PBEsol run on Si(001)-2×1 with all other surface sites capped by H, band of the antisymmetric stretch of H bonded to B and Si (mixed with the symmetric stretch of H bonded to B and Si; one mode per cell) at the reacting site after the step B2H6(g) → BH3* + BH3(g) (at the two atoms of one dimer (bare Si and bare Si)), 2.4 nm² cell (remark: not checked against measurements; the product may have lower forms) finished: infrared intensity (per cell, field normal to the surface) = 3.5 km/mol
r2SCAN+rVV10 run on a-SiO₂ (4.1 OH/nm²), band of the O-H stretch of weakly hydrogen-bonded OH bonded to Si (one mode per cell) at the reacting site before the step O-H* + O-Hf(NEtMe)3* → (O)2Hf(NEtMe)2* + HNEtMe (earlier: Hf(NEtMe)4 binds at O-H and loses NEtMe as HNEtMe), 1.5 nm² cell (remark: not checked against measurements; one small patch, and a learned potential made the glass) finished: infrared intensity (per cell, field normal to the surface) = 5.8 km/mol